* reaction Ta((CH3)3CN)(N(CH3)2)3(g) → Ta(s) + CH3C(CH2)CH3(g) + 3 CH3NCH2(g) + 2 H2(g) + 1/2 N2(g): r2SCAN+rVV10//rev-vdW-DF2 (remark: this method missed its lab check, putting depositions too far uphill) reaction energy (electronic) 6.29 eV, Gibbs reaction energy at 200 °C, all gases at 1 bar each 1.64 eV, Gibbs reaction energy at 300 °C, all gases at 1 bar each 0.82 eV, Gibbs reaction energy at 400 °C, all gases at 1 bar each 0.00 eV
* the reaction Ta(CH3)3Cl2* + AlI2* → Ta(CH3)3Cl* + AlClI2* on Al-terminated Al3Ta(110): r2SCAN+rVV10//rev-vdW-DF2 (remark: this method puts whole depositions too far uphill; an adsorbed state has a lower form, perhaps behind a barrier) ΔEr (each adsorbed species calculated separately) -2.30 eV
* reaction Ti(cyclo[CCHCHCHCH])(Cp)* → Ti(Cp)* + cyclo[CCHCHCHCH]* on Al-terminated Al3Ti(110): optB88-vdW//rev-vdW-DF2 (remark: this method puts whole depositions too far uphill) ΔEr (each adsorbed species calculated separately) 0.34 eV
* the reaction cyclo[C(CH2CH3)(SiI)CHCHCHCH]* → (EtCp)* + SiI* on Ni/Si-terminated NiSi(111): optB88-vdW//rev-vdW-DF2 (remark: not checked against measurements) ΔEr (each adsorbed species calculated separately) -1.00 eV
* LuAu3Al7 [R-3c], r2SCAN structure: r2SCAN+SOC + Boltzmann transport with a constant mean free path (remark: the same calculation in r2SCAN missed its lab check; so anisotropic that a polycrystal's value can lie far from the mean) ordinary RH at 295 K (H ∥ a, low-field limit, negative if electron-like) 10.9 ×10⁻¹⁰ m³/C, ordinary Hall coefficient R0 in the low-field limit (T = 295 K, H ∥ c, negative for electrons) 4.77 ×10⁻¹⁰ m³/C, low-field ordinary Hall constant at 295 K, averaged over field directions (positive if hole-like) 8.83 ×10⁻¹⁰ m³/C
* gaseous BH2OC(CH3)(CHC(CH3)(O)), 10 Pa in 100 Pa of N2: unimolecular rate theory on r2SCAN-D4//PBE0-D3(BJ) (remark: the same calculation in ωB97M-V missed its lab check on main-group rates; faster routes may be missing) log10 of the upper-bound overall first-order rate of one-step unimolecular decomposition in s⁻¹ at 100 °C -16.5, log10 of the upper-bound overall first-order rate of one-step unimolecular decomposition in s⁻¹ at 200 °C -9.5, log10 of the upper-bound overall first-order rate of one-step unimolecular decomposition in s⁻¹ at 300 °C -4.9, log10 of the upper-bound overall first-order rate of one-step unimolecular decomposition in s⁻¹ at 400 °C -1.7, temperature for an upper-limit total one-step unimolecular decomposition rate of 0.01 s⁻¹ 390 °C
* cyclo[CCCHCHCH](ads) → CCHCHCHC(ads) on Ru(10-11): harmonic transition-state theory on optB88-vdW//rev-vdW-DF2 (remark: the same calculation in rev-vdW-DF2 missed its lab check on barriers; no saddle, as the path falls straight to the products) lg(k_fwd/s⁻¹) at 200 °C 6.9, lg(k_fwd/s⁻¹) at 300 °C 8.2, lg(k_fwd/s⁻¹) at 400 °C 9.1, log10(k_rev/s⁻¹) at 300 °C -0.2
* α-quartz SiO2(0001) with 9.7 Q2 silanols (OH groups) per nm², etch step (*O)SiF3 + HCl(g) → *OH + SiClF3(g) (HCl breaking the last Si-O back bond; once the site has reacted with 1 HF), surface area of 1.44 nm² per cell: HSE06-D3(BJ)//r2SCAN+rVV10 (remark: r2SCAN+rVV10 missed its lab check on barriers) activation energy from the adsorbed state 1.67 eV, transition-state energy relative to the separated reactants 1.38 eV, Ea,rev (from the adsorbed products) 1.53 eV, overall activation energy with desorption included, taken as the largest climb from any state to a later one 1.67 eV
* third intermediate in the aqueous cleavage of the Si-Si bond of SiH2(OH)-SiF3 (a cluster model of silicon) by HF2⁻, 3 further explicit waters, etchant at 1 mol/L, associative path; at this point: with the bond broken and a new group on the center: ωB97M-V/SMD//B3LYP-D4 intrinsic atomic orbital (IAO) charge on the Si center 1.45 e, partial charge on the leaving silicon from intrinsic atomic orbital analysis 0.97 e
* P63mc 4H-SiC with 2.08% Ga occupancy of the C sublattice (1.0×10²¹ cm⁻³), charge-neutral periodic doping, hexagonal site bonded to 4 silicon atoms, cell fixed to the undoped r2SCAN lattice, dopant site symmetry 3m, no spin-orbit interaction: HSE06 on r2SCAN geometries (remark: not checked against measurements; another form is close in energy, and other methods may prefer it) band velocity relative to the undoped band's (corrected for the array's band folding, valence band, at the level that one hole per dopant would reach) 0.78, spectral weight kept by the valence band after unfolding, at the nominal EF for one hole per dopant 73 %, share of the band on Ga (valence band, at the level that one hole per dopant would reach) 1.1 %, share of the band on the replaced atom before doping (valence band, at the level that one hole per dopant would reach) 1.6 %
* antipolar orthorhombic (Pbca) HfO2 doped with 12.5 cat.% Te, zero pressure, one Hf28Te4O64 SQS: r2SCAN+rVV10 mean Bader charge on Te atoms 2.48 e, mean Bader charge on Hf atoms 2.73 e, mean Bader charge on O atoms -1.35 e
* clean surface of InGaZnO4 in the amorphous phase, Zn atom (bonded to 2 Cl, and to 2 O of the surface) of intact adsorbed ZnCl2, surface coverage 0.86 nm⁻²: r2SCAN+rVV10 (remark: one small patch, and a learned potential made the glass) distance from Zn to its nearest bonded Cl neighbour 2.24 Å, longest Zn-Cl bond distance 2.38 Å, closest Zn–O contact distance to the surface 1.91 Å, longest adsorbate–surface Zn–O bond 2.07 Å, z coordinate relative to the highest non-hydrogen atom of the slab without adsorbate 0.0 Å
* a-HfO2 slab with 6.7 surface OH per nm², reaction Hf(NMe2)4 → HfC8H24N4(H)* (in which the surface's O-H bond parts, with what it took from the surface in brackets; Hf(NMe2)4 = tetrakis(dimethylamido)hafnium) at a full inhibitor layer of acetylacetone (enol) (bound by Hacac + OH* → C5H7O2* + H2O; 3.3 per nm²), less one molecule per cell,, A = 1.19 nm² per cell: HSE06-D3(BJ)//r2SCAN+rVV10 (remark: not checked against measurements; from a constrained structure, not a true saddle; one patch of a glass that a learned potential made; the top may be a constrained point on the way into the layer) transition-state energy relative to the separated reactants -0.35 eV, ΔETS, inhibited minus uninhibited surface, each at its best site 2.12 eV
* Si2Ti [#70], point defect Cr_Ti, axes labelled so that c > b > a: r2SCAN (remark: not checked against measurements) E_f − E_f,min for Cr sites, Ti-rich limit bounded by zero native defect formation energy 0.27 eV, E_f − E_f,min for Cr sites, Si-rich limit bounded by zero native defect formation energy 0.00 eV, formation energy relative to the most stable Cr site, at the midpoint of the chemical potential range 0.00 eV
* amorphous oxide with a metal composition of In:Ga:Zn = 4:2:3, Zn atom (neighbours O at 1.94, 2.06 and 2.08 Å; H at 1.63 Å; nearest metal In at 3.13 Å; 1.63 Å from the defect) at interstitial H (charge -1; as H on metal; nearest metals Zn at 1.6 Å, In at 1.9 Å, In at 2.4 Å, In at 3.1 Å and In at 3.2 Å): LAK ΔSCF on r2SCAN geometries (remark: not checked against measurements; a learned potential made the glass; usually not the lowest form at this charge; includes a lasting rearrangement of the glass; without the cell's charged background, about 0.2 eV higher per unit of positive charge) Zn 2p XPS binding energy shift vs. the mean over Zn atoms in the defect-free film 0.08 eV
* Si(001)-(2×1) with SB steps lacking rebonded edge atoms and H passivation away from the reaction site, reaction Ge2H6(g) → Ge2H5* + H* (dissociative adsorption) at two neighbouring atoms of a step's edge (bare Si and bare Si), A = 4.73 nm² per surface cell: r2SCAN+rVV10 (remark: not checked against measurements) precursor-state adsorption energy before reaction (negative = bound) -0.33 eV, reaction energy from separated reactants to product -2.61 eV
* W(110) surface reaction Si(CH3)3(N(CH3)2) → Si(CH3)3 + N(CH3)2 (all species adsorbed): RPBE//rev-vdW-DF2 (remark: not checked against measurements) ΔEr (each adsorbed species calculated separately) -0.98 eV
* GaN, point defect N_i, charge +1, spin 1, about Cs symmetry, nucleus: Ga with 4 N at 1.92 to 1.95 Å, 4.58 Å from the atom with the most spin, mean of 2 alike: PBEsol on HSE06 geometries ⁶⁹Ga nuclear quadrupole coupling eQV_zz/h -6.54 MHz, spin density integrated over the atom's Voronoi cell 0.004 electrons
* polar orthorhombic (Pca21) ZrO2 with V on 12.5% of the cation sites and N on 6.25% of the anion sites, zero pressure, one Zr28V4O60N4 SQS: PBEsol (remark: not checked against measurements; a more distorted form of the stress-free polar phase is lower) theoretical VBM–CBM gap (counting any defect levels) 2.2 eV
* non-crystalline Ga2O3, O atom (neighbours Ga at 1.83 Å (which has 4 O), Ga at 1.91 Å (5 O), Ga at 1.93 Å (6 O)), quenched sample no. 2, free of defects: r2SCAN ΔSCF (remark: not checked against measurements; a learned potential made the glass) O 1s XPS binding energy shift vs. the mean over O atoms in the defect-free film 0.06 eV
* OH adsorbed on hydroxylated bixbyite In2O3(111), with 3.4 bridging OH per nm², molecular adsorption, coverage 0.56 nm⁻²: rev-vdW-DF2//r2SCAN+rVV10 (remark: not checked against measurements; a bond of the surface opens) adsorption energy E_ads (negative = exothermic) -1.31 eV
* the gas-phase reaction GeMe3(iPr) → GeMe3 + iPr: PBE0-D3(BJ) bond dissociation enthalpy (BDE) at 298 K 293.3 kJ/mol, reaction entropy at 298 K and 1 bar 192 J/(mol K)
* 4H-CSi, (H_i–Mg_Si) defect complex, 4H, quasi-cubic Si site, q = 0, S = 1/2, approx. C1 symmetry: r2SCAN on HSE06 geometries total carbon spin population 0.93 electrons, total hydrogen spin population 0.00 electrons, total magnesium spin population 0.05 electrons, total silicon spin population 0.02 electrons
* rock-salt MgO supercell with 3 of its 16 Mg atoms replaced by Be, one special quasirandom structure, stress-free, space group P1, pseudo-cubic axes ordered a ≤ b ≤ c: PBEsol (remark: not checked against measurements) length of lattice vector a 4.166 Å, b lattice parameter 4.182 Å, lattice constant c 4.194 Å, formula-unit volume 18.26 Å³, maximum lattice angle deviation from 90° 0.4 °
* bare α-Al2O3 (0001) substrate, surface Al atom (bonded to 3 O, and to C of the adsorbate; 0.3 Å above the adsorbate-free surface's top heavy atom) beside intact adsorbed benzene, surface coverage 0.73 nm⁻²: HSE06 ΔSCF on r2SCAN+rVV10 geometries (remark: its calibration, in a metal, may not carry over) Al 2p3/2 core ionization energy (relative to the vacuum level of the surface with no adsorbate, calibrated using one experimental peak) 78.49 eV
* [Ru(NH3)(OH)(H2O)4]2+ cation in aqueous media, octahedral, spin multiplicity 2: ωB97M-V/SMD//B3LYP-D4 with no outer waters HOMO energy -9.517 eV, orbital energy of the possibly diffuse LUMO -0.714 eV, Gibbs energy of solvation in a continuum solvent -966.3 kJ/mol, dipole moment (origin at the center of mass) 10.87 D
* As_Ru in RuAl(100) (Al-terminated, site depth 4.3 Å): BEEF-vdW on rescaled rev-vdW-DF2 geometries (remark: the same calculation in rev-vdW-DF2 missed its lab check on pure metals) energy change on replacing one ruthenium atom with arsenic drawn from gaseous AsH3 less 3/2 H2, the removed atom going to solid ruthenium 0.58 eV
* interstitial O at the (112)[1-10] symmetric tilt grain boundary in C11b MoSi2, areal solute density 1.22 atoms/nm²: r2SCAN (remark: not checked against measurements) energy of segregation from the same kind of site in bulk MoSi2 to the most stable site (negative if bound) -1.89 eV
* Co(CO)3 + N2O → CoO(CO)3 + N2 (O transfer, gas phase): ωB97M-V//ωB97X-D3(BJ) (remark: spin-contaminated) Eckart tunneling factor at the highest transition state (100 °C, doublet path) 1.2, Eckart tunneling factor at the highest transition state (200 °C, doublet path) 1.1, Eckart tunneling factor at the highest transition state (300 °C, doublet path) 1.1, Eckart tunneling factor at the highest transition state (400 °C, doublet path) 1.1
* the reaction AlH2Cl* → AlH2* + Cl* on Al/Ir-terminated IrAl(110): RPBE//rev-vdW-DF2 (remark: this method puts whole depositions too far uphill; a bond is so stretched that an adsorbate may be little more than its pieces) ΔEr (each adsorbed species calculated separately) 1.06 eV
* gas-phase dissociation SiMe2(SiH3) → SiMe2 + SiH3: r2SCAN-D4//ωB97X-D3(BJ) (remark: not checked against measurements) D_0 2.46 eV
* 5-layer stack of MoS2 in AbA CaC AbA BaB AbA stacking, stacking order: bottom → top, anions: uppercase: r2SCAN+rVV10 (remark: not checked against measurements) conduction band minimum at K relative to the top vacuum level -4.444 eV, contribution of layer 1 from the bottom to the conduction band minimum 0.00 %, contribution of layer 2 from the bottom to the conduction band minimum 100 %, contribution of layer 3 from the bottom to the conduction band minimum 0.00 %, contribution of layer 4 from the bottom to the conduction band minimum 0.00 %, contribution of layer 5 from the bottom to the conduction band minimum 0.00 %